Calculations on Zn<sub>3</sub>PtNi<sub>2</sub>La<sub>3</sub> (P-62m) with r2SCAN yield a La 5d orbital occupancy per atom of 2.6, an occupied La 5d band center relative to the Fermi level of -2.21 eV, a La 4f orbital occupancy per atom of 0.2, an occupied La 4f band center relative to the Fermi level of -1.53 eV, a Ni 3d orbital occupancy per atom of 8.9 and an occupied Ni 3d band center relative to the Fermi level of -1.79 eV.